formula & space group & case & theory & remark & result \\
\hline
InAl$_{2}$PSb$_{2}$ & Imm2, #44 & - & r2SCAN+D3(BJ)-ATM+SOC & - & hole conductivity effective mass (directional harmonic mean) 0.184 m0 \\
cesium hexafluoroiodate(V) (CsIF$_{6}$) & R$\bar{3}$, #148 & - & HLE16 & doubtful & hole conductivity effective mass (directional harmonic mean) 8.473 m0 \\
BeZn$_{4}$S$_{3}$Te$_{2}$ & R3m, #160 & - & r²SCAN & - & hole conductivity effective mass (directional harmonic mean) 0.329 m0 \\
zinc cadmium selenide (ZnCd$_{3}$Se$_{8}$) & R$\bar{3}$, #148 & - & LDA & - & hole conductivity effective mass (directional harmonic mean) 0.345 m0; ΔH$_{mix}$ relative to CdSe$_{2}$ (Pa$\bar{3}$) and ZnSe$_{2}$ (Pa$\bar{3}$) 0.249 meV per atom \\
Mg$_{2}$Ge$_{2}$SbAs$_{2}$P & C2, #5 & - & HSE12 & - & hole conductivity effective mass (directional harmonic mean) 0.222 m0; ΔH$_{mix}$ relative to MgGeSbAs (I212121) and MgGeAsP (I212121) 1.266 meV per atom \\
francium potassium arsenide (FrK$_{2}$As) & Fm$\bar{3}$m, #225 & - & r²SCAN & doubtful & hole conductivity effective mass (directional harmonic mean) 0.408 m0 \\
antimony oxysulfide (Sb$_{2}$OS$_{2}$) & Cmc2$_{1}$, #36 & - & GGA-PBEsol & - & hole conductivity effective mass (directional harmonic mean) 0.388 m0; modulus of rigidity (Hill average) 16.95 GPa; VRH-averaged elastic modulus E 45.14 GPa; Poisson's ratio (Voigt–Reuss–Hill average) 0.332; aggregate compressional wave velocity V$_{P}$ 3.600 km/s \\
AlGaSi2O6 & P31m, #157 & - & LAK & - & hole conductivity effective mass (directional harmonic mean) 0.738 m0; ΔH$_{mix}$ relative to GaSiO$_{3}$ (P$\bar{3}$1m) and AlSiO$_{3}$ (P$\bar{3}$1m) -19.79 meV per atom \\
K2Al2SeSTe2 & C2 & - & GGA-PBEsol & doubtful: two programs disagree under PBEsol & hole conductivity effective mass (directional harmonic mean) 1.249 m0 \\
LaYbH$_{2}$O$_{4}$ & Pm, #6 & - & mBEEF & doubtful & hole conductivity effective mass (directional harmonic mean) 2.197 m0 \\
ZrSn$_{2}$S$_{5}$Se & Cm, #8 & sheet, 2 layers & r²SCAN & - & hole conductivity effective mass (directional harmonic mean) 0.300 m0 \\
Ga$_{2}$SeS & Imm2, #44 & - & r²SCAN & - & hole conductivity effective mass (directional harmonic mean) 0.409 m0 \\
CdHgMg4S4Se2 & Pm & - & GGA-PBEsol & - & hole conductivity effective mass (directional harmonic mean) 0.340 m0; modulus of rigidity (Hill average) 15.90 GPa; VRH-averaged elastic modulus E 43.47 GPa; max. Γ phonon freq. (computed cell) 339.2 cm-1; ΔH$_{mix}$ relative to HgMg$_{2}$S$_{2}$Se (R3m) and CdMg$_{2}$S$_{2}$Se (R3m) 0.111 meV per atom; Poisson's ratio (Voigt–Reuss–Hill average) 0.367 \\
Fr$_{2}$SbAs$_{2}$ & C2/m, #12 & - & HSE & - & hole conductivity effective mass (directional harmonic mean) 0.585 m0; ΔH$_{mix}$ relative to Fr$_{2}$Sb$_{3}$ (Fmmm) and Fr$_{2}$As$_{3}$ (Fmmm) 16.13 meV per atom \\
lithium copper titanium sulfide (Li$_{2}$Cu$_{2}$TiS$_{4}$) & I$\bar{4}$2m, #121 & - & r2SCAN+rVV10 & - & hole conductivity effective mass (directional harmonic mean) 0.909 m0 \\
strontium cadmium oxide (Sr$_{2}$CdO$_{3}$) & Immm, #71 & - & sX-LDA & doubtful & hole conductivity effective mass (directional harmonic mean) 1.191 m0 \\